When a film of CaSnO3(10-14) (R-3) on GaAs(110) (F-43m) is calculated with r²SCAN+rVV10 with HSE06 band edges, the valence band discontinuity ΔE_v (positive if higher in CaSnO3) is -3.29 eV and the conduction band discontinuity ΔE_c (positive if higher in CaSnO3) is 0.210 eV.